Computed values

r²SCAN predicts that Cu3Cr2MnO6 (C2/m, no. 12) has a magnetic moment per atom of 0.83 μB per atom.
RPBE predicts that Ru5Co4Ni (P4/mmm) has a magnetic moment per atom of 0.69 μB per atom.
r²SCAN gives MnPdNi2 (Pmmm, no. 47) (lattice parameters set to MnFeNi2 values) a magnetic moment per atom of 0.00 μB per atom.
PBE gives CrNiSTe (P3m1) (remark: doubtful: the run may have ended in a false, metastable or unconverged electronic or spin state) a magnetic moment per atom of 0.00 μB per atom.
PBEsol predicts that Ba3Mn2S8 (R-3m, no. 166) (remark: not the ground state) has a magnetic moment per atom of 0.31 μB per atom.
PBE+U predicts that Cs3NaFe2F8 (C2, no. 5) has a magnetic moment per atom of 0.57 μB per atom.
vdW-DF-C09 gives La2FeAlO6 (Pmmm, no. 47) a magnetic moment per atom of 0.25 μB per atom.
PBE predicts that Fe2PtPd3Ni2 (Amm2, no. 38) (uniaxial [010] strain of +3.6%) has a magnetic moment per atom of 1.16 μB per atom.
PBE predicts that RuCoPtCu (P4mm, no. 99) (remark: doubtful) has a magnetic moment per atom of 0.00 μB per atom.
r²SCAN+rVV10 gives NaLiMn3O6 (C2, no. 5) a magnetic moment per atom of 0.45 μB per atom.
rVV10 gives Mn2AsBr (P3m1, no. 156) (lattice parameters set to Mn2PBr values) a magnetic moment per atom of 0.00 μB per atom.
HSE06 gives CrS2 (Fd-3m, no. 227) (Fd-3m symmetry before optimization) a magnetic moment per atom of 0.78 μB per atom.
r²SCAN+rVV10 predicts that Mn2AsCl (Cm, no. 8) (lattice parameters set to Mn2PCl values) has a magnetic moment per atom of 0.00 μB per atom.
PBE gives HfTi2VO8 (P2, no. 3) (uniaxial [010] strain of -2%) a magnetic moment per atom of 0.08 μB per atom.
PBEsol gives cubic SrRuO3 (Pm-3m) a magnetic moment per atom of 0.28 μB per atom. Experiment gives SrRuO3 (orthorhombic) a saturation moment per atom of 0.28 μB (low temperature).
PBE predicts that CoAgCuPd (P3m1) (+2.4% biaxial strain in the (0001) plane, other dimensions held) has a magnetic moment per atom of 0.51 μB per atom.